Simulation summary

Formula, Symmetry, System, Method, Remark, Result, experiment
Ge2S3H2, "R-3, rhombohedral", ε_biax = +1.5% in the (0001) plane, HSE06+D3, -, lattice parameter a 9.996 Å; lattice parameter c 21.48 Å; crystallographic density Dx 2.610 g/cm³; avg. NN distance rNN 1.820 Å; d_min(H–first shell) 1.519 Å; distance from hydrogen to the furthest atom in its first coordination sphere 1.527 Å, -
Al3BNP3, "Cm, monoclinic", ε_biax = +1% in the (010) plane, GGA-PBEsol, -, reflectivity at 589 nm 32.66 %; n(589 nm) 3.638; extinction coefficient κ (λ = 589 nm) 0.312; n(193 nm) 1.703; extinction coefficient κ (λ = 193 nm) 2.707, -
ZnSn2Mg3O6, "P4mm, tetragonal", -, MACE-MPA-0+D3(BJ) (machine-learned potential), -, cell volume per atom 15.7 Å3/atom, -
Ti3TaRu3Co, P4mm, -, HSE, doubtful: it includes the strain energy of another functional's geometry, E_f -0.82 eV/atom, -
Ba4NiP, P2/m, -, SG4, -, D(E) averaged from about 0.2 eV below to about 0.2 eV above EF 0.694 states/eV per atom, -
ZnFeSr2O6, "Fm-3m, cubic", -, TM, -, calculated VBM–CBM gap 0.00 eV, -
Fe2BeSi, "Fm-3m, cubic", -, GGA-PBEsol, -, E_f -0.49 eV/atom, -
BiIn2IrO8, "Cmmm, orthorhombic", ε_biax = -1.6% in the (001) plane, GGA-PBEsol, -, magnetic moment per atom 0.12 μB/atom, -
Au6TaMg, "P4/mmm, tetragonal", -, GGA-PBEsol, without LO-TO splitting, maximum zone-center phonon frequency (no LO-TO splitting) 221 1/cm, -
Mn2N, "Pnnm, orthorhombic", ε_biax = +2% in the (001) plane, AM05, -, D(E) averaged from about 0.2 eV below to about 0.2 eV above EF 0.659 states/eV per atom; spin polarization near EF -13.13 %; maximum site-projected spin moment 2.232 μB, "unstrained Mn2N (orthorhombic, Pbcn): ordered moment 1.6 μB (for Mn, 120 K)"
NiCoTi2Si4, "Pm, monoclinic", -, r2SCAN+rVV10, -, E_f -0.57 eV/atom, -
PdAg, P21/m, -, HISS, -, D(E) averaged from about 0.2 eV below to about 0.2 eV above EF 0.177 states/eV per atom; ⟨vF⟩ 10.49 10⁵ m/s, -
ZnAg2SiSSe3, "Cm, monoclinic", "under biaxial strain of +2.4% in the (001) plane, other dimensions fixed", PET-OMAD-S (machine-learned potential), -, "strain energy 10.08 meV/atom; average in-plane normal stress (+ tensile, − compressive) 2.829 GPa", -
As4N6O, "Pnnm, orthorhombic", at the lattice parameters of P4N6O, GGA-PBEsol, -, electron effective mass m* 0.60 m0, -
VK2FCl4, "P4/mmm, tetragonal", -, GGA-PBEsol, -, reflectivity at 589 nm 8.668 %; n(589 nm) 1.833; extinction coefficient κ (λ = 589 nm) 0.036; n(193 nm) 1.649; extinction coefficient κ (λ = 193 nm) 0.435, -
Ni2Pd2TiZr2As4, "Pm, monoclinic", ε_biax = +1.5% in the (001) plane, PET-OMat-S+D3(BJ) (machine-learned potential), -, cell volume per atom 16.5 Å3/atom, -
HfTiScN, "P-3m1, trigonal", -, RPA@r2SCAN, -, E_f -0.90 eV/atom, -
Mn2Al, I4/mmm, -, GGA-PBEsol, -, frequency of the lowest Γ-point optical mode (negative values denote imaginary frequencies) 313.8 1/cm, -
ZrCs2ClBr5, "I4mm, tetragonal", -, r²SCAN, -, cell volume per atom 36.2 Å3/atom, -
GaNa3I4, "I4/mmm, tetragonal", -1.5% uniaxial strain parallel to [110], HSE, -, cell volume per atom 34.7 Å3/atom, -
SiH3Br, Cmc21, -, HSE06+D3, -, electron effective mass m* 0.65 m0, -
AlAgS2, "Pna2_1, orthorhombic", "+3% [001] uniaxial strain, lateral dimensions fixed", AM05, -, "calculated direct gap Eg,dir 1.951 eV", "unstrained AlAgS2 (chalcopyrite, I-42d): band gap 3.13 eV"
CrW3O12, "Cm, monoclinic", -, r²SCAN, -, lattice parameter a 10.67 Å; lattice constant b 10.71 Å; lattice parameter c 3.843 Å; crystallographic density Dx 6.016 g/cm³; avg. NN distance rNN 1.756 Å; conventional unit-cell parameter β 90.42 degrees, -
Ga2Nb4BC, "P312, trigonal", -, GGA-PBEsol, -, D(E) averaged from about 0.4 eV below to about 0.4 eV above EF 0.360 states/eV per atom; energy difference ΔE with respect to the P-31m ordered configuration -0.144 meV/atom, -